Calculated properties

With MACE-MPA-0 (machine-learned potential), we obtain for HfCuIr2Co2Al2 in P-4m2 an E_f of -0.54 eV/atom.
With rVV10+SOC, we obtain for CrMg4STe4 in I-4, no. 82 a DOS within ~0.2 eV of EF of 0.260 states/eV per atom, a max. atomic spin moment ms of 3.648 μB and a maximum absolute site-resolved orbital moment m_orb of 0.016 μB.
Calculations on AuAgCo2In2 in P3m1 with PET-OMat-S (machine-learned potential) yield a c44 of 27.56 GPa, a Poisson's ratio νH in the Hill approximation of 0.382, a polycrystalline longitudinal elastic wave velocity vl of 3.525 km s⁻¹, a polycrystalline shear wave velocity of 1.541 km s⁻¹ and a Debye temperature ΘD from the average sound velocity of 203.4 K.
With PET-MAD-S 1.6 (machine-learned potential), we obtain for Rb2K2AgAuAs2 in Pm an E_f of -0.55 eV/atom.
With DFT-LDA, we obtain for OsLiCs2C6N6 in Fm-3m, no. 225 (remark: doubtful: the smearing may have much effect on the result) a magnetic moment per atom of 0.00 μB/atom.
With TASK, we obtain for Cu3Pt in Pmm2, no. 25 (-3% uniaxial deformation along [010]) a calculated band gap Eg of 0.00 eV. In experiments on unstrained Cu3Pt (disordered fcc (A1), Fm-3m), the band gap is 0 eV (metallic, no gap).
With PET-OMat-S (machine-learned potential), we obtain for Cu5NiIr2 in C2/m, no. 12 an E_f of 0.13 eV/atom.
Calculations on FeMnCeGe2 in I-4m2, no. 119 with MACE-MPA-0 (machine-learned potential) yield a compression modulus of 92 GPa.
Calculations on Co9TaHf2 in R-3m, no. 166 with DFT (PBEsol) yield an E_f of -0.25 eV/atom.
Calculations on Ge5Si4C in Imm2 (+1% biaxial strain in the (001) plane) with SevenNet-l3i5 (machine-learned potential) yield an E_strained − E_unstrained of 1.271 meV/atom and an average in-plane stress (tensile positive) of 1.044 GPa.
Calculations on ZnCo3Mn5Nb3 in P3m1, no. 156 with hybrid DFT (HSE06) yield a DOS within ~0.4 eV of EF of 0.478 states/eV per atom, a DOS spin polarization near EF of -11.38 % and a max. atomic spin moment ms of 3.151 μB.
Calculations on In4SeS in Amm2 with hybrid DFT (HSE06) yield a DOS within ~0.2 eV of EF of 0.174 states/eV per atom.
With TASK, we obtain for Sr4N2HBr in R-3m, no. 166 (remark: doubtful) an orientationally averaged effective hole mass (harmonic average) of 3.556 m0.
With DFT (PBEsol), we obtain for Co2RhSc3 in I4/mmm, no. 139 a volume per atom of 15.1 A^3/atom.
Calculations on C8H6N2O2Se4 in P-1, no. 2 with optB88-vdW yield an orientationally averaged effective hole mass (harmonic average) of 0.480 m0.
With r2SCAN+D3(BJ), we obtain for Zn4Cu3Ag in P4/mmm, no. 123 (-1.5% uniaxial deformation along [001]) (remark: doubtful: the k-mesh, or the interpolation on it, may be too coarse) an E_strained − E_unstrained of 0.702 meV/atom and a σ_uniaxial (tensile > 0) of -0.960 GPa.